{"compound": "BiTi2", "space_group": "I4/mmm", "method": "HSE06", "theoretical bandgap energy [eV]": 0.0}
{"compound": "RhTi3", "space_group": "Cmcm", "method": "HSE06", "volume per atom [Å³ per atom]": 16}
{"compound": "CdIn2PbO6", "space_group": "R-3", "method": "PBEsol", "formation energy [eV/atom]": -1.2}
{"compound": "15R-zinc sulfide", "system": "+3% equibiaxial strain in (0001)", "measured": "unstrained ZnS (phase not stated): density 4.09 g/cm³ (300 K)", "method": "r2SCAN", "density ρ [g cm⁻³]": 3.962, "mean NN distance [angstrom]": 2.345, "shortest S–neighbor distance in the first coordination shell [angstrom]": 2.342, "longest S–X distance (X = first-shell neighbor) [angstrom]": 2.377, "strain along the (0001) plane normal [%]": -1.725}
{"compound": "Cd3AgLa2", "space_group": "P-6m2", "method": "r2SCAN", "formation energy [eV/atom]": -0.4}
{"compound": "CoV", "space_group": "Pm-3m", "method": "r2SCAN+SOC", "mean density of states in a window of roughly ±0.2 eV centred on E_F [states/eV per atom]": 0.509, "maximum site-projected spin moment [μB]": 1.526, "largest orbital moment magnitude on any atom [μB]": 0.042}
{"compound": "Y2SiSe", "space_group": "I41/amd", "method": "PBEsol", "volume per atom [Å³ per atom]": 24}
{"compound": "Al4N3P", "space_group": "P3m1", "method": "HSEsol", "elastic stiffness c33 [GPa]": 309.4, "elastic stiffness c44 [GPa]": 72.15, "Voigt-Reuss-Hill Poisson ratio ν_VRH": 0.275, "Vickers hardness (empirical model) [GPa]": 13.16, "polycrystalline longitudinal elastic wave velocity v_l [km/s]": 9.577, "speed of sound (shear waves, polycrystal) [km/s]": 5.336}